First-principles data

Compound  Case  Method  Remark  Ground-state QTAIM charge of F [e]
bare monoclinic HfO2(-111)  F atom (bonded to Cl, and to Hf of the surface; F-Cl 1.85 Å, F-surface Hf 2.29 Å) of intact adsorbed ClF3, coverage 0.76 per nm²  r2SCAN on r2SCAN+rVV10 geometries  at best metastable, as a reacted form is lower  -0.52